DFT results

The (100) face of tetragonal Au4GaSnSb2 (I4/mmm, No. 139) (5.6 Å film) was studied in HSE06, where its vacuum work function equals 4.5 eV.

The (11-20) surface of AuAg4In (P3m1) (5.9 Å film) was studied in r2SCAN, where its vacuum work function equals 4.3 eV.

The (100) face of orthorhombic TiPt4 (Imma, No. 74) (7.9 Å film) was studied in HISS, where its vacuum work function equals 4.9 eV.

Sn substituting for Ta in a sheet of PtTa2Se6 (1 in 6) was studied in r²SCAN+SOC (remark: doubtful), where its vacuum work function equals 5.5 eV.

Within HSE06, the (100) face of tetragonal YNbAsO (P4/nmm, No. 129) (9.8 Å film) is found to have a vacuum work function of 3.7 eV.

The (010) face of orthorhombic TiCo (Pnma, No. 62) (6.1 Å film) was studied in HSE06, where its vacuum work function equals 4.3 eV.

Within r2SCAN, the (010) face of monoclinic Y6Sb5Se (C2/m, No. 12) (12.8 Å film) is found to have a vacuum work function of 3.9 eV.

Within PBEsol, a film, in (100) orientation, of LaZn2GaAl (about 10 Å thick ({100} on the underlying tetragonal axes)) is found to have a vacuum work function of 3.9 eV.

The (110) surface of NbIr4Al5 (P4/mmm) (6.3 Å film) was studied in HSE06, where its vacuum work function equals 4.8 eV.

The (100) face of tetragonal TiRh2Al (I4/mmm, No. 139) (4.1 Å film) was studied in r2SCAN, where its vacuum work function equals 4.4 eV.

The (110) face of tetragonal NbPt2 (I4/mmm, No. 139) (4.8 Å film) was studied in HSE06, where its vacuum work function equals 4.7 eV.

Within PBEsol, the (0001) face of hexagonal Sr3MnN3 (P6_3/m, No. 176) (7.8 Å film) is found to have a vacuum work function of 2.7 eV.